First-principles data

At the HSEsol level, VNbO4 (I-4m2) (AFM, alternating (110) planes) shows a calculated E_gap of 0.44 eV.
According to PBE, La4N2Se3 (Pnnm) (on the lattice of La4N2S3) has an effective mass of electrons of 0.90 m0.